tetragonal Ni<sub>11</sub>Ge<sub>2</sub>Te<sub>4</sub> (space group P4mm, No. 99) was studied in r2SCAN+rVV10, where its electronic DOS in a window of about ±0.4 eV centered on the Fermi energy equals 0.611 states/eV per atom.
The point defect Cu<sub>Ni</sub> (site 6 of 6) in orthorhombic Ti<sub>2</sub>TaNi<sub>6</sub>Pt<sub>3</sub> (space group Pmm2, No. 25) (16.7% Cu doping) was studied in GGA-PBEsol, where its electronic DOS in a window of about ±0.4 eV centered on the Fermi energy equals 0.792 states/eV per atom.